First-principles data

BEEF-vdW gives a (100) slab of LaPtGa2Al (space group Imm2) (film thickness 12.8 Å) an electronic density of states near the Fermi level (within about 0.2 eV) of 0.605 states/eV per atom.
PET-OMat-S (machine-learned potential) predicts that SrCa3Au8Al4 (space group Imm2) has a polycrystalline shear modulus in the Voigt-Reuss-Hill approximation of 28.76 GPa, a modulus of elasticity (Hill average) of 72.20 GPa, a highest phonon frequency at q = 0 for the cell used in the calculation of 280.9 cm^-1, an alloy formation enthalpy from the P63/mmc parent compounds CaAu2Al and SrAu2Al of 10.36 meV atom⁻¹, a Poisson's ratio (Voigt–Reuss–Hill average) of 0.255 and a polycrystalline longitudinal sound velocity of 3.151 km/s.
MACE-MPA-0+D3(BJ) (machine-learned potential) gives a 2D slab of Sn5S2Se8 (space group C2/m) (1L) a cleavage energy of 0.38 J/m².
PET-OMat-S (machine-learned potential) gives Ta8Co (space group I4/mmm) a formation enthalpy of -0.03 eV/atom.
r2SCAN+rVV10 gives CoNi2Ga3 (space group P4/mmm) (remark: doubtful: it includes the strain energy of another functional's geometry) a formation enthalpy of -0.31 eV/atom.
HSE predicts that a (11-20) slab of InAl3As4 (space group P3m1) (film thickness 10.2 Å) has a VBM depth below vacuum of 5.67 eV.
GGA-PBEsol gives the (001) surface of DyNiIn2 (space group Cmcm) (7.4 Å film) an E_vac − EF of 4.00 eV.
EAM (force field) predicts that a (100) slab of Ti2Pt (space group I4/mmm) (film thickness 6.3 Å) has a surface energy σ of 1.80 J/m².
r2SCAN+D3(BJ) predicts that Vac_{Ta}^{0} in TiTaAl2 (space group P4/mmm) (32-atom cell, μi = μi(pure element)) has a defect formation enthalpy ΔHf of 1.69 eV.
LDA predicts that Vac_{N}^{0} (site 3 of 6) in Ga5Al3N6As2 (space group P3m1) (48-atom cell, μi = μi(pure element)) (remark: doubtful: it includes the strain energy of another functional's geometry) has a defect formation enthalpy ΔHf of 1.39 eV.
LDA predicts that the (110) surface of Ge5Te6 (space group C2/m) (11.6 Å film) (remark: doubtful: it includes the strain energy of another functional's geometry) has a surface energy σ of 0.48 J/m².
optPBE-vdW gives Sr9YAg4Zn2 (space group P1) (pair in the close arrangement) (remark: doubtful: it includes the strain energy of another functional's geometry) an E_int of the pair (< 0 for attraction) of -0.285 eV.